Calculated properties

crystal & space group & theory & hole mass (along b) [m_e] & hole mass (along a) [m_e] \\
\hline
Rb2Cu2ThS4 & C2/m & r2SCAN meta-GGA & 0.50 & 4.2 \\